DFT results

ordered Si0.5Ge0.5 in #186, +0.5% biaxial strain in the (10-10) plane by r2SCAN -> strain-induced change in total energy 0.659 meV per atom, mean in-plane stress (negative in compression) 0.987 GPa
titanium monosilicide (TiSi) in #63 by rSCAN (remark: doubtful: it includes the strain energy of another functional's geometry) -> enthalpy of formation -0.80 eV atom⁻¹; vs expt.: TiSi (Pnma): formation enthalpy -39.2 kcal/mol (298 K)
K6Au2SeS3 in R3 by r2SCAN (remark: doubtful) -> harmonic average of the effective mass of holes over crystal directions 3.033 m₀
Nb3Si5As in #5, on the lattice of Nb3Ge5As by PBEsol -> lowest zone-centre optic mode frequency (negative when imaginary) 131.6 cm⁻¹